compound; space group; system; functional; remark; result
B-doped layered hexagonal Al0.67Sc0.33N (16.7% of cation sites, layers held flat); -; clamped to the wurtzite phase's (0001) plane at 0% biaxial strain, one quasi-random Al24Sc16B8N48 cell; r2SCAN+rVV10; -; "ECN(N) 2.5; average bond distance of N to its bonded neighbors 1.728 Å"
ZrSi2; Cmcm; off-center Zr on Si's site, the 4c Si site whose nearest neighbor is Si at 2.39 Å; DFT (r2SCAN); -; "relaxation volume V_rel calculated with a supercell of 216 lattice sites 13.6 Å3; separation between the defect atom and its nearest Si neighbour 2.77 Å; off-center displacement of the Zr defect atom 0.87 Å; Q_Bader(Zr), defect atom 0.93 e"
bare Ru(0001); -; "MoO2Cl2 adsorbed on a full inhibitor layer of acetylacetone (enol) (bound by Hacac → C5H7O2* + ½ H2; 2.5 per nm²), 1.57 nm² cell"; r2SCAN+rVV10; not checked against measurements; molecular adsorption energy, E(surface + molecule) − E(surface) − E(molecule) -1.20 eV
aluminum; Fm-3m; interstitial oxygen paired with off-centre substitutional sulfur on the aluminum site, 108-site supercell; PBEsol on rescaled r2SCAN geometries; "not checked against measurements; takes r2SCAN's k-mesh correction, which is too large for this functional; may include binding to the vacancy beside S"; E_b of the most stable configuration found (E_b > 0 for attraction) 0.266 eV
C54 TiSi2 (011) twin boundary with interstitial hydrogen; -; 3.53 solute atoms per nm², with a the shortest axis and c the longest; r2SCAN + Landauer transport; this method missed its lab check on pure metals' clean boundaries; "additional specific resistance due to the solute -0.082 fΩ m²; specific resistance 0.741 fΩ m²; mean reflection coefficient for electrons 31.2 %; area-normalised Landauer conductance, G/A 0.4211 ×10¹⁵ S/m²"
(2×1)-reconstructed Si(100) with one H on every dimer atom after H→Br exchange of 6.8 per nm²; -; reaction H(surface) + HBr(g) → Br(surface) + H2(g), 1.18 nm² cell; HSE06//r2SCAN+rVV10; r2SCAN+rVV10 missed its lab check on metals; "average ΔE of reaction over the coverage range from zero to the present coverage -0.62 eV; average ΔE of reaction over the coverage range from 5.1 per nm² to the present coverage -0.51 eV"
Y2RhSi3; P63/mmc; r2SCAN structure; LAK + Boltzmann transport with a constant mean free path; the same calculation in r2SCAN missed its lab check; "295 K Hall concentration (unsigned, from the mean Hall coefficient) 0.740 ×10²² cm⁻³; Hall mobility μ_H at 295 K per nanometer of mean free path 2.75 cm²/Vs"
epitaxial Pt strained to the in-plane lattice of Ti(0001); -; -; rev-vdW-DF2; "the same calculation in r2SCAN+rVV10 missed its lab check on wetting; the program warned about an electronic state; the slab's magnetism may be an artefact"; E_b per atom at 1 ML vs. free atoms (positive = bound) 7.36 eV
amorphous InGaZnO4 (cooled at 270 K/ps); -; "O atom (of a hydroxyl; neighbours Zn at 2.09 Å (which has 4 O), In at 2.18 Å (5 O), In at 2.23 Å (5 O); H at 1.027 Å; 1.03 Å from the defect) at interstitial H (charge +1; as a hydroxyl; nearest metals In at 2.4 Å, In at 2.6 Å, Zn at 2.8 Å, Zn at 2.8 Å and Ga at 2.8 Å)"; HSE06 on r2SCAN geometries; "such values missed their lab check; a learned potential made the glass; the sign means little, as η is near 1"; "nuclear quadrupole coupling constant C_Q of ¹⁷O 3.42 MHz; EFG asymmetry parameter η 0.79"
carbon; P63/mmc; graphitic structure, in tension along [10-10], other stresses relaxed; r2SCAN+rVV10; -; "elastic strain energy per atom under a tensile strain of 15% 498.7 meV/atom; elastic strain energy per atom under a tensile strain of 17.5% 639.7 meV/atom; elastic strain energy per atom under a tensile strain of 20% 783.9 meV/atom; elastic strain energy per atom under a tensile strain of 22.5% 926.6 meV/atom; elastic strain energy per atom under a tensile strain of 25% 1062.4 meV/atom"
clean Si0.25Ge0.75(001)-2×1; -; band of the bend of SiH bonded to two Ge and Si (2 modes per cell) at the reacting site after the step SiH4(g) → SiH3* + H* (at the two atoms of one dimer (bare Si and bare Si)), 2.5 nm² cell; DFT-PBEsol; "not checked against measurements; the product may have lower forms"; infrared band strength per cell for out-of-plane polarisation 0.1 km/mol
tantalum carbide; Fm-3m; W randomly substituted for Ta, 2.9 per 100 lattice sites, or 6% of the Ta sites; DFT-PBEsol; -; "ρ 14.7 g/cm^3; volumetric strain with respect to the ideal crystal with an equal number of sites (error bar of at least 0.5 percentage points) -0.4 %"
gas-phase reaction Si(CH3)3(N(CH3)2) + cyclo[OSiH2OSiH2OSiH2] → Si(CH3)3(OSiH2OSiH2OSiH2N(CH3)2); -; "second reactant: a molecular model of a siloxane ring of three Si; surface modeled: silica"; PBE0-D3(BJ)//ωB97X-D3(BJ); not checked against measurements; enthalpy of the singlet transition state relative to the separated reactants at 298 K 88.9 kJ mol⁻¹
organosilicate glass (SiCOH) with two methyl groups to three Si (modelled as Si27C18O45H54); -; reaction Si-CH3 + H2 → Si-H + CH4 of one molecule with one Si-CH3 bond, at one 1.83 Å bond picked for a low transition state, with the attacked Si bonded to 3 O and 1 C, and the leaving C to 3 H and 1 Si at angles of 110°, 111° and 113° to the bond; transition-state theory on r2SCAN+rVV10; "not checked against measurements; the glass is a bond-switching model; other bonds change too; may be several orders of magnitude too high; no tunnelling or back reaction"; "decadic logarithm of the rate coefficient in s⁻¹ for a molecule in the site neighbouring the bond at 25 °C -37.8; log10 of the reaction rate per bond in s⁻¹ at 25 °C, in equilibrium with the gas at 1 bar -42.0"
H-transfer step from adsorbed CH3CH(CH3)NCH2 to the Ni(111) surface, CH3CH(CH3)NCH2* → CH3CH(CH3)NCH* + H*; -; -; rev-vdW-DF2; this method missed its lab check; "transition-state energy relative to the adsorbed reactant 0.23 eV; transition-state energy referenced to the vapour-phase reactant -1.25 eV"
copper at the coincidence-lattice interface of molybdenum (110) with the (0001) face of β-phase Si3N4; -; one solute atom per 1.05 nm², matched at 15:2 surface cells, rotated by 19.5°, Si3N4 strained by 3.6% and 1.5%; DFT-PBEsol; "not checked against measurements; an idealized interface, with no sites tried inside the Si3N4"; minimum segregation energy over all sites, relative to a substitutional site in bulk Mo (negative if bound) -1.21 eV